First-principles data

Q: What does HSE give for a neutral missing Sb atom (V_Sb) (site 4 of 7) in AlGa5InSb7 (space group Cm) (28 atoms per supercell)?
A: The calculated electronic gap between occupied and empty levels is 0.000 eV.

Q: What does HSE give for Co incorporated on the Au sublattice (Co_Au) (next to 4 Ag, 2 Au and 6 Zn) in Zn5Ag2Au5 (space group C2/m) (1 out of 15)?
A: The degree of spin polarisation around EF is -0.66 %, the cell spin magnetic moment is 1.888 μB and the maximum spin magnetic moment on a single atom is 2.021 μB.

Task: estimate the r2SCAN+SOC result for Ta incorporated on the Sc sublattice (Ta_Sc) in MoSc2Si2 (space group P4/mbm) (1 out of 12) (remark: doubtful: it includes the strain energy of another functional's geometry).
Answer: substitution energy E_sub 0.19 eV

Task: estimate the GGA-PBEsol result for ordered Hg0.6Zn0.4Te(100) surface (space group I-4m2) (d_slab = 4.5 Å).
Answer: γ_surf 0.19 J m-2

Task: estimate the r²SCAN result for Zr incorporated on the Ti sublattice (Zr_Ti) in TiAg2Li2S4 (space group I-42m) (1 out of 4).
Answer: substitution energy E_sub -0.31 eV

Task: estimate the GFN1-xTB (tight binding) result for Ti6SiC2N2 (space group C2/m) (remark: doubtful: it relaxed to a cell whose proportions differ from the given one's by over 8%).
Answer: volume per atom 11.4 Å3/atom

Task: estimate the HISS result for Sn2InY2(100) surface (space group P4/mbm) (d_slab = 15.4 Å) (remark: doubtful: it includes the strain energy of another functional's geometry).
Answer: γ_surf 0.80 J m-2

Task: estimate the GGA-PBEsol result for Hf incorporated on the Ti sublattice (Hf_Ti) (next to 4 Pt, 4 Ti and 4 Zn) in ZnPt2Ti3 (space group Pmma) (1 out of 12).
Answer: substitution energy E_sub 0.25 eV

Task: estimate the PET-OMat-S (machine-learned potential) result for HfTiCu (space group I4mm).
Answer: volume per atom 17.1 Å3/atom

Q: What does LDA give for NiRhY3(010) surface (space group P21/m) (d_slab = 5.9 Å)?
A: The work function φ is 2.16 eV.

Task: estimate the GGA-PBEsol result for Ta incorporated on the Nb sublattice (Ta_Nb) (5-fold site) in Nb4BaO6 (space group Cmmm) (1 out of 12).
Answer: average DOS within approximately ±0.4 eV of the Fermi level 0.266 states/eV per atom

Q: What does r2SCAN+D3(BJ)+SOC give for Sr2Pt4AlGe3 (space group P-4m2)?
A: The average DOS within approximately ±0.4 eV of the Fermi level is 0.500 states/eV per atom.

Q: What does r²SCAN give for neutral antisite Sc on the Mg sublattice (Sc_Mg) in InSc2MgN (space group P4/mmm) (30 atoms per supercell)?
A: The average DOS within approximately ±0.4 eV of the Fermi level is 0.245 states/eV per atom.

Task: estimate the r2SCAN+D3(BJ) result for Al3In3Se2Te4 (space group Cm).
Answer: enthalpy of formation -0.50 eV per atom

Task: estimate the optPBE-vdW result for Cu3TlSe2(110) surface (space group C2/m) (d_slab = 11.1 Å).
Answer: calculated smallest valence-to-conduction band gap at the same k-point 0.908 eV

In experiments on MnB2 (P6/mmm), the ordered moment is 2.6 μB (for Mn, 77 K).
Task: estimate the PBEsol+SOC result for AlB2-type MnB2 (space group P6/mmm).
Answer: average DOS within approximately ±0.4 eV of the Fermi level 0.265 states/eV per atom, maximum spin magnetic moment on a single atom 2.389 μB and largest magnitude of the atomic orbital moment μL 0.007 μB

Task: estimate the HSE result for Au incorporated on the Ni sublattice (Au_Ni) in Cu2NiMg4 (space group R-3m) (1 out of 4).
Answer: average DOS within approximately ±0.4 eV of the Fermi level 0.304 states/eV per atom

Q: What does r2SCAN+SOC give for HgSr2Ge(110) surface (space group Fm-3m) (d_slab = 8.2 Å)?
A: The γ_surf is 0.65 J m-2.

Q: What does GGA-PBEsol give for CoKRb2H6(110) surface (space group Fm-3m) (d_slab = 8.8 Å)?
A: The electron affinity (EA) is 1.76 eV.

Q: What does HSE give for HfSc4Mg3(110) surface (space group P4/mmm) (d_slab = 4.5 Å)?
A: The work function φ is 3.26 eV.

Task: estimate the GGA-PBEsol result for a neutral Na interstitial in Na4UO5 (space group I4/m) (40-atom cell, from the pure elements).
Answer: defect formation energy 0.91 eV

Task: estimate the r2SCAN0 result for Bi incorporated on the Ti sublattice (Bi_Ti) in TiMg2O4 (space group Pbam) (1 out of 4).
Answer: calculated electronic gap between occupied and empty levels 0.000 eV

Q: What does HISS give for the (110) surface of Fe2CoAl (space group F-43m) (8.0 Å film) (remark: doubtful: the cells may be in different spin or electronic states, so their differences needn't come from the stated change)?
A: The net spin moment is 1.77 μB/atom.

Q: What does r²SCAN give for a free-standing 2D crystal of Pd2PtTe3Se3 (remark: doubtful)?
A: The VBM depth below vacuum is 4.87 eV.